Simulation summary

PtRhIn4 (Pmmn), 2 + 2 superlattice
functional: r2SCAN
density: 9.720 g/cm³
mean distance to the nearest neighbour: 2.737 Å
lattice constant a: 4.517 Å
lattice constant b: 6.374 Å
lattice constant c: 8.987 Å
mean distance from Rh to its 8 nearest neighbours: 2.740 Å

AlNiPd (P4/nbm), 2/2 SL
functional: r2SCAN
density: 7.904 g/cm³
mean distance to the nearest neighbour: 2.446 Å
lattice constant a: 5.610 Å
lattice constant c: 10.26 Å
mean distance from Pd to its 15 nearest neighbours: 2.897 Å
mean distance from Ni to its 15 nearest neighbours: 2.802 Å